Hg2Cd10SeSTe10 (P1) | DFT-LDA (remark: doubtful: it includes the strain energy of another functional's geometry) | excess enthalpy over a mechanical mixture of Cm Cd$_{5}$HgSeTe$_{5}$ and Cm Cd$_{5}$HgSTe$_{5}$ -0.132 meV atom⁻¹